{"compound": "MgAu2SiSSe3", "space_group": "Cm", "method": "r2SCAN meta-GGA", "average nearest-neighbor distance at the 4-coordinate Au site [Å]": 2.661}
{"compound": "Au2HgSiS3Se", "space_group": "Cm", "method": "r2SCAN meta-GGA", "average nearest-neighbor distance at the 4-coordinate Au site [Å]": 2.688}
{"compound": "ordered AuTe0.5S1.5", "space_group": "Cc", "method": "DFT (PBEsol)", "average nearest-neighbor distance at the 4-coordinate Au site [Å]": 2.676}
{"compound": "ordered AuAlSe1.5Te0.5", "space_group": "C2", "method": "r2SCAN meta-GGA", "average nearest-neighbor distance at the 4-coordinate Au site [Å]": 2.718}
{"compound": "MgAuF4", "space_group": "P21/c", "method": "r2SCAN meta-GGA", "remark": "doubtful: two programs disagree under PBEsol", "average nearest-neighbor distance at the 4-coordinate Au site [Å]": 2.124}
{"compound": "AuGaSeTe", "space_group": "Cc", "method": "DFT (PBEsol)", "average nearest-neighbor distance at the 4-coordinate Au site [Å]": 2.642}
{"compound": "AuGaI4", "space_group": "I-4", "method": "r2SCAN meta-GGA", "remark": "doubtful", "average nearest-neighbor distance at the 4-coordinate Au site [Å]": 2.794}
{"compound": "Au2HgSiSSe3", "space_group": "Cm", "method": "HSE06 hybrid DFT", "average nearest-neighbor distance at the 4-coordinate Au site [Å]": 2.748}